Simulation summary

[rev-vdW-DF2] AbA BcB-stacked WS2 bilayer at 0° twist, at -2% biaxial strain, sites lettered from the bottom, anions in capitals (remark: not checked against measurements): out-of-plane potential difference (top minus bottom, in vacuum) = -53.8 mV, rigid-layer shear mode frequency = 17.2 cm⁻¹, rigid-layer LBM frequency = 29.4 cm⁻¹, splitting between the two highest valence bands at K = 61 meV, ΔV (electrostatic potential averaged over atomic sites, top layer − bottom layer) = -52.4 mV
[r2SCAN + T-matrix and Boltzmann transport] diamond-cubic germanium, H_Ge, charge -3, H relaxed off the site, like an interstitial beside a vacancy, no free-carrier scattering, 1e20 defects/cm³ (remark: this method missed its lab check on dopants that give free carriers; rough, as its electronic state depends on the k-points; rough, as an atom is too loosely held to be harmonic; sensitive to a small gap between the defect's levels): avg. phonon-defect scattering rate (ΔIFC only, f = 0.5 THz) = 0.70 ns⁻¹, avg. phonon-defect scattering rate (ΔIFC only, f = 1 THz) = 13 ns⁻¹, avg. phonon-defect scattering rate (ΔIFC only, f = 1.5 THz) = 44 ns⁻¹, avg. phonon-defect scattering rate (ΔIFC only, f = 2 THz) = 120 ns⁻¹, avg. phonon-defect scattering rate (ΔIFC only, f = 3 THz) = 84 ns⁻¹, avg. phonon-defect scattering rate (ΔIFC only, f = 4 THz) = 140 ns⁻¹
[r2SCAN with semicore states] amorphous In-Ga-Zn-O (In:Ga:Zn = 1:3:2), O atom (bonded to 1 Ga and 2 Zn at 1.92 to 2.06 Å), defect-free, quenched sample 7 (remark: such values missed their lab check; a learned potential made the glass): ¹⁷O quadrupolar coupling constant C_Q = 3.56 MHz
[r2SCAN+rVV10] fluorine-passivated wurtzite ZnO(10-10) with 11.9 fluorine atoms per nm², ligand transfer F* + AlCl(CH3)2 → Cl* + AlF(CH3)2, which hands Cl to a top Zn atom (originally bonded to 4 F and 1 O; already with 1 Cl in place of as many F), 1.34 nm² cell (remark: the surface is metastable, as it has a lower form): ZPE(TS) − ZPE(adsorbed state) = -0.02 eV, zero-point contribution to the energy of the transition state above the separated reactants = 0.04 eV, ΔZPE_ads (before reaction) = 0.05 eV, change in zero-point energy from the separated reactants to the separated products = 0.00 eV
[optB88-vdW//rev-vdW-DF2] CH2CHC* + O* -> CHCHC* + OH* on Ir (111) (remark: not checked against measurements): energy change of the surface reaction, each species adsorbed on its own = 0.44 eV
[ωB97M-V//r2SCAN+rVV10] periodic bulk crystal of La2O3 (P-3m1), etch reaction 1/2 La2O3(s) + 3 HCOOH(g) → La(HCOO)3(g) + 1.5 H2O(g) (remark: only r2SCAN+rVV10 has a lab check's verdict): ΔE_rxn per atom removed (overall reaction) = 0.20 eV
[r2SCAN+rVV10] amorphous-phase In2O3, reaction In-O + HF → In-F + H-O of one molecule with one In-O bond, at one 2.18 Å bond picked as typical, with the attacked In bonded to 6 O, and the leaving O to 4 In at angles of 102°, 104° and 128° to the bond, in the product (remark: a learned potential made the glass; other bonds change too; the molecule falls apart with no barrier): In···O separation of the attacked centre and the leaving atom = 3.27 Å, distance from the molecule-derived F to the attacked In site = 2.30 Å, F–H distance (F from the molecule, H the transferred atom) = 2.28 Å, distance between the leaving O and the transferred H = 1.00 Å
[HSE06 on r2SCAN geometries] underdense amorphous InGaZnO4 of density 5.24 g/cm³, O atom (bonded to 1 In, 1 Ga and 1 Zn; 3.79 Å from the defect) at an O vacancy holding one H (charge -1; as H on metal; the missing O was bonded to 2 In and 2 Zn; nearest metals Zn at 2.1 Å, In at 2.2 Å, In at 2.3 Å, Zn at 2.3 Å and Ga at 3.4 Å) (remark: such values missed their lab check; a learned potential made the glass; it may ionize in a larger cell; metals trap two of the electrons, and in HSE06 such forms are almost never as stable as charge +1): ¹⁷O quadrupolar coupling constant C_Q = 5.05 MHz
[r2SCAN+rVV10] wurtzite-type AlN with zinc substituted on 16.7% and silicon on 16.7% of the cation sites, (0001) film at -3% biaxial strain, one quasi-random Al32Zn8Si8N48 cell: average Born effective charge of N perpendicular to the c axis = -2.52 e, mean Z*_∥(N), parallel to c = -2.66 e
[RPBE//rev-vdW-DF2] SiBr3I* on Si-terminated TaSi2(10-12) (remark: the same calculation in rev-vdW-DF2 missed its lab check): adsorbate binding energy (negative = attractive) = 0.34 eV, formation energy referenced to gas-phase HBr, SiH4, HI and H2 = -2.21 eV
[RPBE] Al segregant at the N-terminated Rh(111)/TiN(111) coincidence interface, one solute atom per 1.00 nm², matched at 16:13 surface cells, rotated by 13.9°, TiN strained by -0.4% and -0.4% (remark: the same calculation in r2SCAN missed its lab check; an idealized interface, with no sites tried inside the TiN): effect of solute on work of separation, per solute atom, Rice-Wang (positive = cohesion-enhancing, negative = embrittling), Rh-side fracture surface carrying the solute = -0.04 eV
[HSE06 ΔSCF on r2SCAN+rVV10 geometries] pristine AlN(10-10), surface Al atom (bonded to 3 N, and to O of the adsorbate; level with the adsorbate-free surface's top heavy atom) beside intact adsorbed CO2, coverage 1.08 per nm² (remark: its lab check passed, but had no case like this; its calibration, in a metal, may not carry over): aluminum 2p3/2 ionisation energy referred to the adsorbate-free surface's vacuum level after calibration against a single measured line = 79.08 eV
[r²SCAN] ZnSe (zinc selenide) (F-43m), slip by 1/2[1-10] on the (111) plane, in the shuffle set, with 10×10²⁰ free electrons per cm³: Burgers vector magnitude of the slip = 4.007 Å
[ωB97M-V//ωB97X-D3(BJ)] gaseous FeO(OH)2, name: dihydroxooxoiron (remark: not checked against measurements): EA_vert = 2.35 eV
[r2SCAN + Landauer transport] Si substituting for Ni at the Σ3 (112)[1-10] symmetric tilt grain boundary in CsCl-type NiAl, 1.24 solute atoms per nm² (remark: this method missed its lab check on pure metals' clean boundaries; may not be converged): increase in resistance-area product over the clean boundary = 0.074 fΩ m², specific resistance = 0.365 fΩ m², mean electron reflection probability = 27.6 %, area-normalised Landauer conductance, G/A = 0.7576 ×10¹⁵ S/m²
[LC-ωPBE-D3(BJ)/SMD//B3LYP-D4] the aqueous reaction HF + H16Si10 (SMILES [SiH2]1[SiH]2[SiH2][SiH]3[SiH2][SiH]1[SiH2][SiH]([SiH2]2)[SiH2]3) → H15FSi10 (SMILES F[SiH]1[SiH]2[SiH2][SiH]3[SiH2][SiH]([SiH2]2)[SiH2][SiH]1[SiH2]3) + H2, undissociated molecules at 1 mol/L in pure water, no explicit solvent (remark: checked against only a few measurements; the continuum hydrates HF too weakly): ΔG at 25 °C = -69.3 kJ/mol
[ωB97M-V/C-PCM//B3LYP-D4] Si–N bond cleavage in Si(OH)3-NHSiH3 (a silicon nitride cluster model) by OH⁻ with N(CH3)4⁺ in aqueous solution, 3 further explicit waters, etchant at 1 mol/L, its parts already together, associative path (remark: this method missed its lab check): ΔG(separated reactants → reactant complex) at 25 °C = -33.2 kJ/mol, ΔG_TS1 relative to the sum of the isolated reactants (Si–O bond making, T = 25 °C) = 26.6 kJ/mol, Gibbs energy change from the separated reactants to the first intermediate (adduct) at 25 °C = 1.2 kJ/mol, G_rel of the 2nd TS (H transfer, 25 °C, reference: reactants at infinite separation) = 33.2 kJ/mol, ΔG of the second intermediate vs. separated reactants (adduct, 25 °C) = 25.3 kJ/mol, Gibbs free energy of the product complex relative to the separated reactants at 25 °C = -51.2 kJ/mol
[dielectric-dependent range-separated hybrid r2SCAN] Sn replacing one P atom in isolated phosphorene (remark: depends on the cell's size; such values missed their lab check): charge-state transition level (0/-1) referenced to the VBM = 1.03 eV, charge-state transition level (0/-1) under the CBM = 1.12 eV, CTL (0/-1) w.r.t. vacuum = -4.73 eV
[ωB97X-D3(BJ)] insertion HfCl4(g) + SiH2(g) → Hf(SiH2Cl)Cl3(g) (remark: the bond is only partly broken in the product): Hf–Cl distance in the product (broken bond) = 2.65 Å, MBO(Hf···Cl) for the cleaved bond in the product = 0.43, length of the new hafnium–silicon bond in the reaction product = 2.65 Å, MBO of the newly formed Hf–Si bond in the product = 0.81, length of the new silicon–chlorine bond in the reaction product = 2.19 Å, MBO of the newly formed Si–Cl bond in the product = 0.84
[PBEsol] P21/c ZrO2 with 6.25% of the cations replaced by Lu and 6.25% by Nb, stress-free, one quasi-random Zr28Lu2Nb2O64 cell: one third of the trace of the static dielectric tensor at fixed strain = 21.3, lowest principal static dielectric constant at constant strain = 17.2, second-largest principal static permittivity at constant strain = 22.4, largest eigenvalue of the static dielectric tensor at fixed strain = 24.4
[scalar-relativistic MP2] an isolated pair of neutral Mg and As atoms, lowest electronic state found, head-on collision, by centre-of-mass energy (remark: not checked against measurements): turning-point distance for a collision energy of 1000 eV = 0.4617 Å, turning-point distance for a collision energy of 3000 eV = 0.3054 Å
[rev-vdW-DF2//r2SCAN+rVV10] Ti(OMe)4 adsorbed on amorphous Al2O3 with 7.2 OH per nm², coverage 0.90 per nm², intact (remark: not checked against measurements; one small patch, and a learned potential made the glass; counts from the monomer, though the vapour can be largely dimers; the surface is metastable, as it has a lower form): electronic adsorption energy ΔE_ads, exothermic negative = -1.67 eV
[r2SCAN+rVV10//rev-vdW-DF2] reaction cyclo[CCCH2CCCHCHCH]* → CH2CCCHCHCHCC* on Al/Ir-terminated IrAl(110) (remark: not checked against measurements): energy change of the surface reaction, each species adsorbed on its own = 0.03 eV
[ωB97M-V/SMD//B3LYP-D4] rupture of the Si–N linkage of Si(NH2)2(OH)–NHSiH3 (a molecular model of silicon nitride) by H3PO4 and H3O⁺ acting together in water, 3 further explicit waters, etchant at 1 mol/L, its parts already together, associative path (remark: this method missed its lab check): ΔE_elec of the adduct intermediate Int3 vs. separated reactants = -157.1 kJ/mol, ΔE_el(separated reactants → product complex) = -231.2 kJ/mol
[ωB97M-V without VV10//ωB97X-D3(BJ)] gaseous Se(OH)2, name: dihydroxoselenium: electric dipole moment = 0.15 D
[binary-encounter-Bethe (BEB) theory on Hartree-Fock orbitals with an ωB97M-V threshold] gaseous Hf(vinyl)(OMe)3, name: trimethoxo(vinyl)hafnium (remark: not checked against measurements; Hartree-Fock's electronic state may differ from DFT's): total ionization cross section at an incident electron energy of 10 eV = 0.121 Å², total ionization cross section at an incident electron energy of 12 eV = 0.679 Å², total ionization cross section at an incident electron energy of 15 eV = 2.64 Å², total ionization cross section at an incident electron energy of 20 eV = 6.78 Å², total ionization cross section at an incident electron energy of 30 eV = 13.6 Å², total ionization cross section at an incident electron energy of 50 eV = 19.6 Å²
[RPBE ΔSCF on r2SCAN+rVV10 geometries] clean c-TaN(100) with a distorted structure, C atom (in C5H7O; bonded to 3 H and C; one of 2 alike) of reacted acetylacetone (enol) (split into C5H7O (on Ta) and OH (on Ta)), coverage 0.65 per nm² (remark: its lab check passed, but had no case like this; the thin slab distorts; the surface is metastable, as it has a lower form; the slab is probably too thin, so it may be 0.4 eV off; other products may be lower): C 1s binding energy (referenced to the Fermi level, calibrated to one measured line) = 284.75 eV
[CCSD(T) with measured sublimation enthalpies] overall reaction MoOCl3(g) + (3/2) H2O(g) = Mo(s) + (5/4) O2(g) + 3 HCl(g): ΔH_r at 298 K = 5.65 eV
[r2SCAN ΔSCF on r2SCAN+rVV10 geometries] amorphous HfO2 with 6.7 OH per nm², N atom (bonded to 2 C and Hf; accepting an H bond from O) of intact adsorbed HfCp(NMe2)3, coverage 0.84 per nm² (remark: its lab check passed, but had no case like this; one small patch, and a learned potential made the glass; at best metastable, as a reacted form is lower; a bond of the surface opens): nitrogen 1s ionisation energy referred to the adsorbate-free surface's vacuum level after calibration against a single measured line = 402.58 eV
[ωB97M-V/C-PCM//B3LYP-D4] aqueous cleavage of the Si-O bond of Si(CH3)3-OSi(OH)3 (a cluster model of a silylated oxide or low-k film) by HO2⁻ (keeping its O-O bond), 3 further explicit waters, etchant at 1 mol/L, associative path (remark: this method missed its lab check): ΔG(separated reactants → reactant complex) at 25 °C = -16.1 kJ/mol, free energy of the adduct intermediate relative to the isolated reactants at 25 °C = 45.9 kJ/mol, free energy of the second transition state (Si–O bond breaking) relative to the isolated reactants at 25 °C = 60.6 kJ/mol, Gibbs free energy of the product complex relative to the separated reactants at 25 °C = 4.1 kJ/mol
[PBE0-D3(BJ)/SMD//B3LYP-D4] conversion of Si(OH)2(OSiH3)(CH2CH3) and H3PO4 to Si(OH)2(CH2CH3)(OP(O)(OH)2) and SiH3(OH) in aqueous medium, undissociated molecules at 1 mol/L in pure water, no explicit solvent (remark: checked against only a few measurements): ΔG at 25 °C = 6.0 kJ/mol
[r2SCAN+rVV10] rearranged form of bare β-Si3N4(0001), after replacing 2 N by 3 O at 2.7 places per nm², 1.50 nm² cell (remark: a rebuilt layer, which a real surface needn't reach; from a provisional projection): arithmetic mean of the O-Si ICOHP over added O atoms bonded to 2 Si = -8.64 eV, average covalent bond order ICOBI between O and Si for newly added O bonded to 2 Si = 0.75